a-InGaZnO4 with OH coverage of 6.9 nm⁻², surface O atom (bonded to H and Ga, and to Zn of the adsorbate; donating an H bond to O; level with the adsorbate-free surface's top heavy atom) beside intact adsorbed ZnEt2, 0.43 nm⁻² coverage
functional: r2SCAN+rVV10
remark: one small patch, and a learned potential made the glass; the surface is metastable, as it has a lower form
r(O-H): 0.98 angstrom
r(O-Ga): 1.81 angstrom
substrate–adsorbate bond distance d(O–Zn): 2.13 angstrom
hydrogen-bond distance from the donated H to the O acceptor: 1.94 angstrom

bixbyite indium oxide (Ia-3), Sn at the In position paired with C at the O position, charge 0, spin 1/2, on the In site with 6 O at a mean 2.18 Å, about C1 symmetry, nucleus: O with 1 Sn at 2.16 Å and 3 In at 2.16 to 2.29 Å, 2.88 Å from the atom with the most spin
functional: r2SCAN on HSE06 geometries
¹⁷O nuclear quadrupole coupling e²Qq/h: 1.78 MHz
N↑ − N↓ in the atom's Voronoi cell: 0.053 electrons

amorphous indium hafnium zinc oxide (In:Hf:Zn = 3:1:2 in atomic ratio) with interstitial hydrogen, q = -1, hydroxyl site: O coordinated by Zn (2.03 Å), Zn (2.19 Å), In (2.31 Å), next O 2.35 Å away from H
functional: DFT-r2SCAN
remark: a learned potential made the glass; this method's wavenumbers just missed their lab check
harmonic O-H stretching frequency: 3736 1/cm
O-H bond length: 0.964 angstrom
net Bader charge of H: 0.52 e

wurtzite GaN (P63mc), In on Ga's site next to Mg on Ga's site, charge -1, Cs symmetry, local vibrational mode: the 2nd highest of 3, in a phonon gap
functional: DFT-r2SCAN
remark: its lab check passed, but had no case like this
wave number within the harmonic approximation: 370 1/cm
harmonic mode frequency ω (defect Mg as ²⁶Mg instead of ²⁴Mg): 364 1/cm

adsorbate-free W (110) facet, C atom (bonded to H, 2 C and Ru; C-C 1.44 to 1.51 Å, C-Ru 2.15 Å; one of 2 alike) of intact adsorbed (benzene)(1,3-cyclohexadiene)ruthenium, 0.88 nm⁻² coverage
functional: r2SCAN on r2SCAN+rVV10 geometries
remark: partly dissociated, with a bond stretched by over 18%
ground-state Bader charge of C: -0.14 e
net Bader charge of the core-ionized carbon atom, core-hole charge included: -1.13 e
increase in the adsorbate's Bader electron population with the core hole (an overestimate of the charge transfer): 0.91
CLS_max − CLS_min for C 1s over like atoms (initial state): 0.20 eV

AlN(10-10) with one OH on each top Al and one H on each top N, recoil ejection of Al from the surface, individual trajectory of aluminum recoiling perpendicularly outward from 3.09 Å below the slab's highest atom, initial kinetic energy 24.74 eV, 4 Al–N bonds to the surface, 0 K, 0.93 nm² cell
functional: r2SCAN molecular dynamics
sphere-integrated magnetic moment on the Al after 33.95 fs: 0.14 Bohr magnetons
sphere-integrated magnetic moment on the Al after 40.93 fs: 0.00 Bohr magnetons
sphere-integrated magnetic moment on the Al after 48.95 fs: 0.00 Bohr magnetons
sphere-integrated magnetic moment on the Al after 57.21 fs: 0.00 Bohr magnetons
sphere-integrated magnetic moment on the Al after 68.11 fs: 0.00 Bohr magnetons
sphere-integrated magnetic moment on the Al after 81.44 fs: 0.04 Bohr magnetons

fluorite calcium fluoride, H interstitial, total magnetic moment 0 μB for q = +1 and 1 μB for q = 0
functional: DFT-HSE06
remark: one charge is never the lowest (negative U)
E(+1/0) - E_VBM: 6.38 eV
E_CBM - E(+1/0): 3.06 eV

monoclinic zirconia, N interstitial, μ_tot(q = +5) = 0 μB, μ_tot(q = +4) = 1 μB, q = +5 in a metastable atomic configuration
functional: HISS
remark: one charge is never the lowest (negative U); an unsure charge correction
generalised configuration coordinate offset ΔQ between the +5 and +4 charge states: 2.39 amu^½ Å
peak atomic displacement for the +5/+4 charge-state pair: 0.27 angstrom

SiO2/Si(001), added C atom (bonded to 1 H at 1.12 Å and 3 Si at 1.92 to 1.95 Å; 4.1 Å into the Si from the interface) at C on Si's site with added H (charge -1; 3.8 Å into the Si from the interface) in a stack
functional: DFT-HSE06
remark: one small model of the interface
IAO partial charge on C in the ground state: -0.87 e

Br/InP(110) with 1.4 Br atoms nm⁻² adsorbed on the originally clean surface, removal of one surface atom as InBr(g), simulation cell with a 1.47 nm² cross-section parallel to the surface
functional: rev-vdW-DF2//r2SCAN+rVV10
remark: not checked against measurements; an upper bound
lowest removal energy found among the sites, with any ligands supplied by the surface: 2.10 eV

non-crystalline Al2SiO5, reaction Al-O + HBr → Al-Br + H-O of one molecule with one Al-O bond, one bond selected for low TS and product energies, r = 1.92 Å, CN(attacked Al) = 5 O, CN(leaving O) = 3 Al, angles to the bond at the leaving atom 124° and 127°
functional: r2SCAN on r2SCAN+rVV10 geometries
remark: the same calculation in r2SCAN+rVV10 missed its lab check on reaction energies; a learned potential made the glass; other bonds change too; the search is unsure in glasses with a metal
overall reaction energy from the free gas molecule and guest-free glass to the product (negative if downhill): -0.51 eV

monoclinic hafnium oxide, Ir at the Hf position, charge -2, spin 1/2, about C1 symmetry, nucleus: O with 1 Ir at 1.99 Å and 3 Hf at 2.11 to 2.25 Å, 1.99 Å from the atom with the most spin
functional: DFT-HSE06
remark: this charge is never the stable one
net p-electron spin within the atom's projector augmented-wave sphere: 0.033 electrons

Ru(0001): BH2OC(CF3)(CHC(CF3)(O))* -> BHOC(CF3)(CHC(CF3)(O))* + H*
functional: RPBE//rev-vdW-DF2
remark: a lower, chelated state may have been missed; DFT didn't follow the whole path
E_a from the adsorbed reactant: 0.09 eV

the reactant complex of the gas-phase protolysis ReCl5 + N2H4 → Re(NH2NH)Cl4 + HCl, triplet
functional: r2SCAN-D4//ωB97X-D3(BJ) (ωB97X-V for some structures)
remark: not checked against measurements; strong spin-orbit coupling is left out
ΔH(298 K) relative to separated reactants: -135.5 kJ mol⁻¹

a Si dangling bond (backed by two Si and one Ge) near the interface of SiO2 on Si0.5Ge0.5(001) strained to Si, 0.8 Å into the Si0.5Ge0.5 from interface 2, total charge 0, reaction: Si• + H2 → Si-H + H
functional: LC-ωPBE
remark: one path at one site in one model; the same calculation in HSE06 missed its lab check
energy of the separated products relative to the separated reactants: 1.01 eV

hydroxylated rutile SnO2(110), with 4.7 terminal OH and 4.7 bridging OH per nm², reaction O-Sn(NMe2)3* + O3 → O-Sn(NMe2)2(NMeCH2-OOOH)* (oxidant's insertion; following O-H* + Sn(NMe2)4 → O-Sn(NMe2)3* + HNMe2; the grafted Sn is bonded to one O and one OH of the surface), 1.29 nm² cell
functional: r2SCAN+rVV10
remark: an electron probably moves on adsorption; sensitive to the slab's thickness; the starting surface has a lower form; the surface has already gained unpaired spins
ΔZPE_ads before reaction: 0.02 eV

hafnium silicate (I4_1/amd), Bi at the Hf position, charge -1, atom: O with 1 Si at 1.60 Å, 1 Hf at 2.15 Å and 1 Bi at 2.28 Å, 2.3 Å from the defect
functional: DFT-r2SCAN
ground-state Bader charge of O: -1.48 e
change in O Bader charge relative to the perfect crystal: 0.00 e

Si–Si bond cleavage in the silicon cluster model SiH3-SiH3 by OH⁻ in aqueous solution, no extra explicit H2O, [etchant] = 1 M, associative mechanism
functional: PBE0-D3(BJ)/SMD//B3LYP-D4
remark: this method missed its lab check; no saddle was found, so a constrained structure stands in for it; in ωB97M-V/SMD it lies below a neighboring minimum, so is no barrier from that side; with so few waters the separated reactants lie too high, so the etchant seems too reactive
Gibbs free energy ΔG at 25 °C of the second transition state, in which the Si–Si bond breaks, referenced to infinitely separated reactants: -7.5 kJ mol⁻¹

oxygen interstitial near the heterointerface of an amorphous Al2O3 film on amorphous InGa3Zn2O8, depth 0.8 Å in amorphous InGa3Zn2O8 measured from interface 1, bonds to 1 O and 1 Zn in the +1 charge state and to 1 Al, 1 Ga and 1 Zn in the -2 state
functional: DFT-HSE06
remark: one site in one model; the glass itself may hold the carrier; includes a wider rearrangement of the stack; the defect moves or rebonds away from this site; not converged with the cell's size; its depth differs with its charge; this method missed its lab check; includes rebonding
mass-weighted structural difference between the equilibrium geometries in charge states 0 and -2: 14.2 amu^½ Å

a-In-Zn-O (cation ratio In:Zn = 5:1), O atom (bonded to 4 In; 2.52 Å from the defect) at an O vacancy holding one H (charge +1; as H on metal; the missing O was bonded to 3 In; nearest metals In at 1.9 Å, In at 2.0 Å, In at 2.1 Å, Zn at 3.5 Å and In at 3.5 Å)
functional: DFT-r2SCAN
remark: such values missed their lab check; a learned potential made the glass; the sign means little, as η is near 1
¹⁷O C_Q: -2.36 MHz
η_Q: 0.94

gaseous Fe(CO)4(NCMe), name: (acetonitrile)tetracarbonyliron
functional: G0W0@ωB97X-D3(BJ)//ωB97X-D3(BJ)
remark: not checked against measurements
vertical ionization energy from occupied level 7 (counted from the HOMO, degenerate levels as one): 15.6 eV
vertical ionization energy from occupied level 8 (counted from the HOMO, degenerate levels as one): 16.7 eV
vertical ionization energy from occupied level 9 (counted from the HOMO, degenerate levels as one): 16.9 eV
vertical ionization energy from occupied level 10 (counted from the HOMO, degenerate levels as one): 18.2 eV
vertical ionization energy from occupied level 11 (counted from the HOMO, degenerate levels as one): 18.3 eV
vertical ionization energy from occupied level 12 (counted from the HOMO, degenerate levels as one): 19.1 eV

molybdenum (Im-3m), brittle cleavage along a (100) sheet of Sc solutes occupying Mo lattice sites, 2.52 Sc atoms/nm² (1 per 4 primitive surface cells), charge-neutral supercell, cleaved between atomic layers 1.58 Å apart
functional: PBEsol on rescaled r2SCAN geometries
remark: not checked against measurements; may be of another magnetic state
change in unrelaxed cleavage energy per Sc atom with respect to the pristine crystal: -1.53 eV
maximum traction under rigid separation (estimated at the r2SCAN peak-traction opening): 39.1 GPa
estimated change in peak cohesive stress (σ_max − σ_max,pure)/σ_max,pure at the r2SCAN peak-traction opening: -7.4 %

Be/Sb co-substituted rutile TiO2 (1 Be and 2 Sb per 16 f.u., each replacing one Ti), lowest-energy ordering found, stress-free lattice, symmetry P1, ideal rutile axes chosen so that a ≤ b, single domain, mechanically clamped response at 0 K
functional: DFT (LDA)
remark: the same calculation in r2SCAN+rVV10 missed its lab check; the rutile cell is partly reconstructed; the rutile cell can't hold a distortion that may lower it; the cell is polar, so this may be a frozen ferroelectric's response; undoped rutile TiO2 comes out much too soft
lowest principal static k-value: 65.6
second-largest eigenvalue of the total (electronic + ionic) dielectric tensor: 98.7
ε_static (largest eigenvalue): 134

adatom on Fe(110), reaction Fe* + 2 HCl(g) + 2 CO(g) → FeCl2(CO)2(g) + H2(g) at the added Fe atom (originally bonded to 4 Fe), simulation cell with a 1.44 nm² cross-section parallel to the surface
functional: rev-vdW-DF2//r2SCAN+rVV10
remark: not checked against measurements
overall reaction energy per removed atom: -1.68 eV

Pca2_1 Hf0.5Zr0.5O2(111) ferroelectric capacitor with Ir(111) electrodes under short-circuit boundary conditions, 6 cation planes thick, ordered alloy, fcc Ir strained to fit the film, abrupt single-domain model, polarization counted from cubic fluorite, with 1/2 O added for each outermost cation at its top interface, polarized toward the top interface
functional: PBEsol with a finer k-mesh on r2SCAN+rVV10 geometries
remark: not checked against measurements; includes any change in the interface's reconstruction
uncorrected reaction energy for adding oxygen to the stoichiometric interface from O2 at 0 K: -2.04 eV per O added

diamond cubic silicon, O interstitial paired with a Pt substitutional, total magnetic moment 1 μB for q = +1 and 0 μB for q = 0
functional: DFT-HSE06
remark: such values missed their lab check
emission FWHM at 0 K for electron capture in charge state +1: 0.12 eV

amorphous InGaZnO_x (In/Ga/Zn molar ratio 3/1/1), O atom (bonded to 3 In; 3.37 Å from the defect) at interstitial H (charge -1; as H on metal; nearest metals Zn at 1.6 Å, In at 1.9 Å, In at 2.3 Å, Zn at 3.0 Å and Zn at 3.5 Å)
functional: HSE06 on r2SCAN geometries
remark: such values missed their lab check; a learned potential made the glass; usually not the lowest form at this charge
¹⁷O C_Q: 6.20 MHz

CO2 adsorbed on Rh(211) precovered with 5.6 CO per nm², 1.07 nm² cell
functional: rev-vdW-DF2
Bader charge on the adsorbate (net): -0.01 e
adsorption-induced work function change: -0.06 eV
ω_max of the adsorbate (harmonic): 2339 1/cm

CH3CH(CH3)NCHCH(ads) on NiAl(100) with Al termination
functional: r2SCAN+rVV10//rev-vdW-DF2
remark: the same calculation in rev-vdW-DF2 missed its lab check
formation energy referenced to gas-phase CH4, NH3 and H2: 2.96 eV

β-gallium oxide (C2/m), O vacancy paired with Hf at the Ga position, CN(Ga site) = 6 O at 2.00 Å on average, CN(O site) = 3 Ga at 1.87 Å on average, total moment 1 μ_B in the +2 charge state and 0 μ_B in the +1 charge state, using the metastable structure of the +2 charge state
functional: DD-r2SCAN
remark: one charge is never the lowest (negative U); the pair isn't bound at some charges; the host also self-traps holes; such values missed their lab check
photoluminescence linewidth at 0 K for recombination of a valence-band hole with the defect in charge state +1: 0.52 eV

NH2NH adsorbed on the Ir(111) surface with 1.9 preadsorbed EtCp ligands per nm², 1.61 nm² of surface per periodic cell
functional: r2SCAN+rVV10//rev-vdW-DF2
remark: the same calculation in rev-vdW-DF2 missed its lab check on clean surfaces
E_f (vs. NH3(g), H2(g)): 0.83 eV

HZO (Pc), Si at the Hf position paired with Sc at the Hf position, polar orthorhombic phase, Hf and Zr in alternate (001) planes, charge 0, spin 1/2, about C1 symmetry, nucleus: Hf with 7 O at 2.10 to 2.23 Å, 3.63 Å from the atom with the most spin
functional: r2SCAN on HSE06 geometries
remark: a lower, rearranged state exists; the isotropic part lacks core polarization
isotropic component of the ¹⁷⁷Hf hyperfine tensor: -9.08 MHz
dipolar ¹⁷⁷Hf hyperfine coupling constant T (A∥ = a_iso + 2T): 0.23 MHz